DFT results

With r2SCAN meta-GGA, we obtain for the S–Ag complex (S_{O}–Ag_{Zn}) in zincite (zinc(II) oxide) (charge 0, nearly C3v symmetry, atom: the defect's S, with 3 Zn and 1 Ag as neighbours) an Einstein frequency along the stiffest axis (all other atoms fixed) of 328 cm-1, a single-atom vibrational frequency along the axis of intermediate stiffness with all other atoms frozen of 317 cm-1 and a ν̃_E (softest axis, all other atoms fixed) of 316 cm-1.
With r2SCAN meta-GGA, we obtain for the H–B complex (H_{i}–B_{Be}) in wurtzite beryllia (charge 0, Cs symmetry, atom: the defect's B, with 1 H and 3 O as neighbours) an Einstein frequency along the stiffest axis (all other atoms fixed) of 1018 cm-1, a single-atom vibrational frequency along the axis of intermediate stiffness with all other atoms frozen of 833 cm-1 and a ν̃_E (softest axis, all other atoms fixed) of 815 cm-1.
Calculations on C on N's site next to Si on Al's site in wurtzite AlN (P63mc) (charge 0, Cs symmetry, atom: the defect's Si, with 1 C and 3 N as neighbours) with r2SCAN meta-GGA yield an Einstein frequency along the stiffest axis (all other atoms fixed) of 588 cm-1, a single-atom vibrational frequency along the axis of intermediate stiffness with all other atoms frozen of 512 cm-1 and a ν̃_E (softest axis, all other atoms fixed) of 505 cm-1.
With PBEsol at r²SCAN's lattice, we obtain for the Si–Si complex (Si_{Al}–Si_{Al}) in theta-aluminum oxide (charge 0, Cs symmetry, atom: the other of the defect's two Si, with 4 O and 1 Si as neighbours) an Einstein frequency along the stiffest axis (all other atoms fixed) of 543 cm-1.
Calculations on Si on Hf's site next to Ta on Hf's site in HfZrO4 (Pc) (polar orthorhombic phase, Hf and Zr in alternate (001) planes, charge +1, C1 symmetry, atom: the defect's Si, with 4 O as neighbours) with r2SCAN meta-GGA yield an Einstein frequency along the stiffest axis (all other atoms fixed) of 631 cm-1, a single-atom vibrational frequency along the axis of intermediate stiffness with all other atoms frozen of 604 cm-1 and a ν̃_E (softest axis, all other atoms fixed) of 514 cm-1.
With r2SCAN meta-GGA, we obtain for a F substitutional on Te in cubic cadmium telluride (charge -1, C2v symmetry, atom: the defect's F, with 2 Cd as neighbours) an Einstein frequency along the stiffest axis (all other atoms fixed) of 334 cm-1, a single-atom vibrational frequency along the axis of intermediate stiffness with all other atoms frozen of 132 cm-1 and a ν̃_E (softest axis, all other atoms fixed) of 83 cm-1.
Calculations on the C–Al complex (C_{O}–Al_{Zr}) in monoclinic zirconium dioxide (charge +2, at a 3-fold site of O, C1 symmetry, atom: the defect's Al, with 4 O and 1 C as neighbours) with r2SCAN meta-GGA yield an Einstein frequency along the stiffest axis (all other atoms fixed) of 547 cm-1, a single-atom vibrational frequency along the axis of intermediate stiffness with all other atoms frozen of 439 cm-1 and a ν̃_E (softest axis, all other atoms fixed) of 389 cm-1.
With r2SCAN meta-GGA, we obtain for the H–Mg complex (H_{i}–Mg_{Al}) in rhombohedral perovskite LAO (charge 0, C1 symmetry, atom: the defect's Mg, with 1 H and 6 O as neighbours) (remark: may depend on the cell's size and k-points) an Einstein frequency along the stiffest axis (all other atoms fixed) of 483 cm-1, a single-atom vibrational frequency along the axis of intermediate stiffness with all other atoms frozen of 434 cm-1 and a ν̃_E (softest axis, all other atoms fixed) of 418 cm-1.
Calculations on Mn on Ga's site next to Si on Ga's site in wurtzite GaN (P63mc) (charge 0, Cs symmetry, atom: the defect's Si, with 4 N as neighbours) with r2SCAN meta-GGA yield an Einstein frequency along the stiffest axis (all other atoms fixed) of 562 cm-1, a single-atom vibrational frequency along the axis of intermediate stiffness with all other atoms frozen of 536 cm-1 and a ν̃_E (softest axis, all other atoms fixed) of 522 cm-1.
With r2SCAN meta-GGA, we obtain for the H–Y complex (H_{i}–Y_{Hf}) in orthorhombic HfO2 (hafnia) (Pca2_1) (charge 0, C1 symmetry, atom: the defect's H, with 1 O and 2 Hf as neighbours) an Einstein frequency along the stiffest axis (all other atoms fixed) of 3488 cm-1, a single-atom vibrational frequency along the axis of intermediate stiffness with all other atoms frozen of 942 cm-1 and a ν̃_E (softest axis, all other atoms fixed) of 713 cm-1.
With PBEsol at r²SCAN's lattice, we obtain for the vacancy–C complex (V_{B}–C_{B}) in cubic BN (boron nitride) (F-43m) (charge +1, Cs symmetry, atom: the defect's C, with 4 N as neighbours) an Einstein frequency along the stiffest axis (all other atoms fixed) of 954 cm-1.
Calculations on the Ti–N complex (Ti_{In}–N_{O}) in bixbyite indium(III) oxide (charge +2, C1 symmetry, atom: the defect's N, with 1 O, 1 Ti and 2 In as neighbours) with r2SCAN meta-GGA yield an Einstein frequency along the stiffest axis (all other atoms fixed) of 646 cm-1, a single-atom vibrational frequency along the axis of intermediate stiffness with all other atoms frozen of 525 cm-1 and a ν̃_E (softest axis, all other atoms fixed) of 364 cm-1.
Calculations on the O–Al complex (O_{C}–Al_{C}) in diamond (carbon) (charge -1, Cs symmetry, atom: the defect's O, with 2 C and 1 Al as neighbours) with HSE06 at r²SCAN's lattice yield an Einstein frequency along the stiffest axis (all other atoms fixed) of 967 cm-1.
Calculations on a Cl substitutional on Te in cubic zinc telluride (charge +1, C3v symmetry, atom: the defect's Cl, with 3 Zn as neighbours) with RPBE at r²SCAN's lattice yield an Einstein wavenumber ν̃_E in the stiffest direction with the remaining atoms held fixed (supercell of 64 sites, one k-point) of 127 cm-1.
Calculations on As on Si's site next to Cl on C's site in 4H-SiC (P63mc) (4H polytype, charge -1, C1 but nearly Cs symmetry, atom: the defect's Cl, with 3 Si as neighbours) with HSE06 at r²SCAN's lattice yield an Einstein frequency along the stiffest axis (all other atoms fixed) of 329 cm-1.
Calculations on the H–vacancy complex (H_{i}–V_{Sr}) in antiferrodistortive STO (charge -1, Cs symmetry, atom: the defect's H, with 1 O as neighbours) with r2SCAN meta-GGA (remark: the perfect host has unstable modes in r2SCAN) yield an Einstein frequency along the stiffest axis (all other atoms fixed) of 3609 cm-1, a single-atom vibrational frequency along the axis of intermediate stiffness with all other atoms frozen of 847 cm-1 and a ν̃_E (softest axis, all other atoms fixed) of 552 cm-1.
Calculations on the Li–Pt complex (Li_{i}–Pt_{Si}) in diamond cubic silicon (charge 0, Cs but nearly C3v symmetry, atom: the defect's Li, with 9 Si and 1 Pt as neighbours) with r2SCAN meta-GGA (remark: the ground state's spin is unsure; may depend on the cell's size and k-points) yield an Einstein frequency along the stiffest axis (all other atoms fixed) of 447 cm-1, a single-atom vibrational frequency along the axis of intermediate stiffness with all other atoms frozen of 407 cm-1 and a ν̃_E (softest axis, all other atoms fixed) of 398 cm-1.
Calculations on the vacancy–F complex (V_{O}–F_{O}) in tetragonal HfSiO4 (hafnium orthosilicate) (I4_1/amd) (charge -1, Cs symmetry, atom: the defect's F, with 2 Hf, 1 O and 1 Si as neighbours) with r2SCAN meta-GGA yield an Einstein frequency along the stiffest axis (all other atoms fixed) of 452 cm-1, a single-atom vibrational frequency along the axis of intermediate stiffness with all other atoms frozen of 348 cm-1 and a ν̃_E (softest axis, all other atoms fixed) of 184 cm-1.